r2SCAN predicts that GaIr$_4$Zn$_5$ (C2/m) has an average partial charge on iridium by Bader partitioning of -0.81 e, an average partial charge on zinc by Bader partitioning of 0.51 e and an average partial charge on gallium by Bader partitioning of 0.71 e.
r2SCAN predicts that Ta5Nb2V (Pbam) has an average partial charge on tantalum by Bader partitioning of -0.11 e, an average partial charge on niobium by Bader partitioning of 0.13 e and an average partial charge on vanadium by Bader partitioning of 0.27 e.
r2SCAN predicts that Ir$_3$Ni$_7$ (C2/m) has an average partial charge on nickel by Bader partitioning of 0.20 e and an average partial charge on iridium by Bader partitioning of -0.47 e.
r2SCAN+rVV10 gives FrPt$_2$S$_3$ (R-3m) an average partial charge on francium by Bader partitioning of 0.83 e, an average partial charge on platinum by Bader partitioning of 0.27 e and an average partial charge on sulfur by Bader partitioning of -0.46 e.
r2SCAN gives Cr3Ni (Cmmm) an average partial charge on chromium by Bader partitioning of 0.18 e and an average partial charge on nickel by Bader partitioning of -0.53 e.
r2SCAN gives AuO$_8$PtS$_2$ (C2/m) an average partial charge on platinum by Bader partitioning of 1.56 e, an average partial charge on gold by Bader partitioning of 0.67 e, an average partial charge on sulfur by Bader partitioning of 4.05 e and an average partial charge on oxygen by Bader partitioning of -1.29 e.
r2SCAN predicts that Ir$_2$La$_6$NRh (R3) has an average partial charge on lanthanum by Bader partitioning of 1.28 e, an average partial charge on rhodium by Bader partitioning of -1.66 e, an average partial charge on iridium by Bader partitioning of -2.11 e and an average partial charge on nitrogen by Bader partitioning of -1.82 e.
r2SCAN gives La$_2$MgPd$_4$Zn$_3$ (P-4m2) an average partial charge on lanthanum by Bader partitioning of 1.57 e, an average partial charge on magnesium by Bader partitioning of 1.48 e, an average partial charge on palladium by Bader partitioning of -1.13 e and an average partial charge on zinc by Bader partitioning of -0.03 e.